DFT results

When Rh₃Y₇ (P6₃mc, hexagonal) is calculated with r2SCAN, the net magnetization is 0.03 μB/atom.